ordered Hf0.5Zr0.5O2 (space group Pc)
functional: GGA-PBEsol
a-axis lattice constant: 5.105 Å
lattice constant b: 5.186 Å
lattice constant c: 5.270 Å